{"compound": "CdHgZn2S4", "space_group": "I-4", "system": "neutral Cd vacancy, 32-atom cell", "method": "DFT-LDA", "remark": "doubtful: the moment doesn't fit the electron count, so bands are partly filled on this k-mesh", "total spin moment ms of the cell [μ_B]": 0.918, "largest on-site spin moment [μ_B]": 0.181}
{"compound": "RhRb2F6", "space_group": "P-3m1", "system": "barium at the rubidium position (Ba_Rb), site fraction 1/6", "method": "r2SCAN meta-GGA", "total spin moment ms of the cell [μ_B]": 2, "largest on-site spin moment [μ_B]": 0.431}